Compound & Space group & System & Theory & Result \\
\hline
t-zirconium oxide & - & - & DFT (LDA) & lowest Γ-point phonon frequency excluding acoustic modes (imaginary reported as negative) 143.2 cm^-1 \\
WC-type niobium mononitride & - & (11$\bar{2}$0) plane strained biaxially by -0.75% & DFT (PBE) & lowest Γ-point phonon frequency excluding acoustic modes (imaginary reported as negative) 513.3 cm^-1 \\
MoRu2Al & Fm-3m & on the lattice of TaRu2Al & MACE-MPA-0 (machine-learned potential) & lowest Γ-point phonon frequency excluding acoustic modes (imaginary reported as negative) 66.10 cm^-1 \\
BaSrCdAs$_2$ & P3m1 & - & PET-MAD-S 1.6 (machine-learned potential) & lowest Γ-point phonon frequency excluding acoustic modes (imaginary reported as negative) 53.80 cm^-1 \\
RbSnF$_3$ & Pm$\bar{3}$m & lattice fixed to that of CsSnF$_3$ & DFT (PBE) & lowest Γ-point phonon frequency excluding acoustic modes (imaginary reported as negative) -182.4 cm^-1 \\
Na2H6SeSO10 & P1 & - & DFT (PBEsol) & lowest Γ-point phonon frequency excluding acoustic modes (imaginary reported as negative) 56.31 cm^-1; orientationally averaged electronic relative permittivity ε$_r$,∞ 2.334; orientationally averaged refractive index in the long-wavelength limit 1.528 \\
RhNi$_2$Ag & P3m1 & - & PET-OMat-S (machine-learned potential) & lowest Γ-point phonon frequency excluding acoustic modes (imaginary reported as negative) 58.69 cm^-1 \\
ordered PbS$_{0.5}$Se$_{0.5}$ & - & 2D form, in-plane uniaxial ε = +2%, ⊥ shortest lattice translation, other dimensions kept constant & DFT (PBE) & lowest Γ-point phonon frequency excluding acoustic modes (imaginary reported as negative) 36.66 cm^-1 \\